{"compound": "Sr2Pd2Ag", "space_group": "P4/mbm", "method": "r²SCAN+SOC", "calculated band gap [eV]": 0.00}
{"compound": "(11-20)-oriented Mg2YPd4Al surface", "space_group": "R-3m, no. 166", "system": "d_slab = 6.8 Å", "method": "HISS", "calculated band gap [eV]": 0.00}
{"compound": "Cd2HgO3", "space_group": "R-3m, no. 166", "method": "HSE06", "calculated band gap [eV]": 1.31}
{"compound": "(001)-oriented Co5Ni2 surface", "space_group": "C2/m, no. 12", "system": "d_slab = 10.8 Å", "method": "vdW-DF2", "calculated band gap [eV]": 0.00}
{"compound": "Au2Ag8Zn", "system": "film with its surfaces parallel to the (001) planes, thickness: approx. 12 Å, indexing: ordered cell, substitution: Mg for outermost Ag", "method": "HSE06", "calculated band gap [eV]": 0.00}
{"compound": "(11-20)-oriented Sc2AsSb surface", "space_group": "R-3m, no. 166", "system": "d_slab = 3.9 Å", "method": "PBEsol", "calculated band gap [eV]": 0.49}
{"compound": "(100)-oriented LaNiCuAl2 surface", "space_group": "P4/nmm, no. 129", "system": "d_slab = 4.2 Å", "method": "r2SCAN", "calculated band gap [eV]": 0.00}
{"compound": "(100)-oriented Pt4Pd4Bi surface", "space_group": "I4/mmm, no. 139", "system": "d_slab = 8.5 Å", "method": "HISS", "calculated band gap [eV]": 0.00}
{"compound": "(110)-oriented CaLaCuGa surface", "space_group": "F-43m, no. 216", "system": "d_slab = 12.8 Å", "method": "HSE12s", "calculated band gap [eV]": 0.00}
{"compound": "(110)-oriented Zr3Fe surface", "space_group": "P4/mmm, no. 123", "system": "d_slab = 9.0 Å", "method": "HSE06", "calculated band gap [eV]": 0.00}
{"compound": "Sr2SbAsO6", "space_group": "C2/m, no. 12", "method": "HSE06", "calculated band gap [eV]": 1.89}
{"compound": "(110)-oriented WMnFeAl surface", "space_group": "F-43m, no. 216", "system": "d_slab = 10.3 Å", "method": "SOGGA", "calculated band gap [eV]": 0.00}